{"compound": "BaInAl3", "space_group": "F222", "method": "r²SCAN", "frequency of the highest optical mode at Γ in the computed cell [cm-1]": 340.9}
{"compound": "HgInSbS", "space_group": "Cm", "method": "r²SCAN", "frequency of the highest optical mode at Γ in the computed cell [cm-1]": 289.6}
{"compound": "Bi3SbIn4O12", "space_group": "Pm", "method": "r²SCAN", "frequency of the highest optical mode at Γ in the computed cell [cm-1]": 566.6, "mixing energy relative to BiInO3 and SbInO3 in the Pnma structure [meV/atom]": 3.143}
{"compound": "InAl5N6", "space_group": "P31m", "method": "r²SCAN", "frequency of the highest optical mode at Γ in the computed cell [cm-1]": 775.0}
{"compound": "AlInN2", "space_group": "P-4m2", "method": "r²SCAN", "frequency of the highest optical mode at Γ in the computed cell [cm-1]": 663.2, "mixing energy relative to AlN and InN in the F-43m structure [meV/atom]": 64.17}
{"compound": "Cd3HgSe4", "space_group": "P-43m", "method": "GGA-PBEsol", "frequency of the highest optical mode at Γ in the computed cell [cm-1]": 183.5, "mixing energy relative to CdSe and HgSe in the F-43m structure [meV/atom]": 3.585}
{"compound": "cubic perovskite cesium germanium bromide", "method": "r²SCAN", "frequency of the highest optical mode at Γ in the computed cell [cm-1]": 159.8}
{"compound": "In2AlGaPAs3", "space_group": "Cm", "method": "HSE", "frequency of the highest optical mode at Γ in the computed cell [cm-1]": 388.9, "mixing energy relative to In2Al2PAs3 and In2Ga2PAs3 in the Fmm2 structure [meV/atom]": 0.930}
{"compound": "Na2H4O2BrI", "space_group": "Pmm2", "method": "r2SCAN+D3(BJ)-ATM", "frequency of the highest optical mode at Γ in the computed cell [cm-1]": 3605}
{"compound": "Ca2H3Cl", "space_group": "P-3m1", "method": "GGA-PBEsol", "remark": "doubtful: it relaxed to a cell whose proportions differ from the given one's by over 8%", "frequency of the highest optical mode at Γ in the computed cell [cm-1]": 1135}
{"compound": "CoNiAl4", "space_group": "P4/mmm", "method": "PET-OMat-S (machine-learned potential)", "frequency of the highest optical mode at Γ in the computed cell [cm-1]": 326.8, "mixing energy relative to CoAl2 and NiAl2 in the Fm-3m structure [meV/atom]": -0.986}
{"compound": "Ag2Al2SeS3", "space_group": "C2", "method": "HSE", "frequency of the highest optical mode at Γ in the computed cell [cm-1]": 437.0, "mixing energy relative to AgAlSe2 and AgAlS2 in the I-42d structure [meV/atom]": 3.742}
{"compound": "SnGe3C4", "space_group": "Amm2", "method": "r²SCAN", "frequency of the highest optical mode at Γ in the computed cell [cm-1]": 804.4, "mixing energy relative to GeC and SnC in the P42/mnm structure [meV/atom]": 53.42}
{"compound": "Ti2Cd", "space_group": "C2/m", "method": "HSEsol", "frequency of the highest optical mode at Γ in the computed cell [cm-1]": 329.4}
{"compound": "TiGe3N4O2", "space_group": "P1", "method": "r²SCAN", "frequency of the highest optical mode at Γ in the computed cell [cm-1]": 900.0, "mixing energy relative to Ge2N2O and Ti2N2O in the Cmc21 structure [meV/atom]": 26.29}
{"compound": "Ba2Ac2O4IBr", "space_group": "Amm2", "method": "r²SCAN", "frequency of the highest optical mode at Γ in the computed cell [cm-1]": 539.1, "mixing energy relative to BaAcO2I and BaAcO2Br in the I4mm structure [meV/atom]": 3.114}
{"compound": "Au2Al2Se3S", "space_group": "P1", "method": "HSE", "frequency of the highest optical mode at Γ in the computed cell [cm-1]": 409.2, "mixing energy relative to AuAlS2 and AuAlSe2 in the P2/c structure [meV/atom]": 7.937}
{"compound": "KLi5F6", "space_group": "C2/m", "method": "PBEsol+D3(BJ)", "frequency of the highest optical mode at Γ in the computed cell [cm-1]": 606.1}
{"compound": "Rb2VF4", "space_group": "I4/mmm", "system": "biaxially strained by +1% in the (001) plane, cell otherwise fixed", "method": "r²SCAN", "frequency of the highest optical mode at Γ in the computed cell [cm-1]": 484.9, "largest atomic spin magnetic moment [μB]": 2.417, "E_strained − E_unstrained [meV/atom]": 1.415, "⟨σ∥⟩ (tension positive) [GPa]": 1.279}
{"compound": "CaY2O4", "space_group": "Fd-3m", "method": "GGA-PBEsol", "frequency of the highest optical mode at Γ in the computed cell [cm-1]": 550.9}
{"compound": "In3GaAs3P", "space_group": "Pmm2", "method": "PET-OMAD-S+D3(BJ) (machine-learned potential)", "frequency of the highest optical mode at Γ in the computed cell [cm-1]": 327.4, "mixing energy relative to In3GaP4 and In3GaAs4 in the Pmm2 structure [meV/atom]": 3.889}
{"compound": "CaMgFe4O6", "space_group": "C2/m", "method": "r²SCAN", "frequency of the highest optical mode at Γ in the computed cell [cm-1]": 515.9, "largest atomic spin magnetic moment [μB]": 3.591}
{"compound": "CaBi2O4", "space_group": "C2/m", "method": "rVV10", "frequency of the highest optical mode at Γ in the computed cell [cm-1]": 626.2}
{"compound": "NiIn2", "space_group": "Fm-3m", "method": "GGA-PBEsol", "frequency of the highest optical mode at Γ in the computed cell [cm-1]": 199.1}